At the r²SCAN+rVV10 with HSE06 band edges level, Ag1 Al1 Se4 Si1 (#82) shows a p type limit above valence band of 0.24 eV and a n type limit below conduction band of 1.38 eV.